Simulation summary

With PET-MAD-S 1.6 (machine-learned potential), we obtain for a neutral Ge vacancy (next to 2 Ge and 2 Si) in SiGe [R3] (32-atom cell, Ge-rich) a formation energy of 1.78 eV.